We ran a calculation of effective masses (r²SCAN on HSE06's structure, without spin-orbit coupling) on RbLuO₂ in #166 and found that its hole mass in the lightest direction is 1.35 mₑ, its hole mass in the heaviest direction is 10.26 mₑ, its holes' distance to the next band at their edge is 0.00 eV, its electrons' least distance to the next band, among the states near their edge is 2.61 eV and its holes' least distance to the next band, among the states near their edge is 0.00 eV.